Calculated properties

ordered Mg0.5Cd0.5SnP2 (No. 82) by r2SCAN and r2SCAN+rVV10 (remark: signs depend on the cell's orientation) => electronic contribution to the electro-optic coefficient r63 -3.74 pm/V, electronic contribution to the electro-optic coefficient r41 -3.60 pm/V, electronic contribution to the electro-optic coefficient r13 -0.06 pm/V, electronic contribution to the electro-optic coefficient r51 -0.05 pm/V